First-principles data

SrZn2Ga [#166] | PBEsol | ρ_calc 5.418 g/cm3 | average nearest-neighbor distance ⟨d_NN⟩ 2.741 Å | cell parameter a 4.311 Å | lattice constant c 16.46 Å | avg. NN distance at the Zn site (6 neighbors) 2.669 Å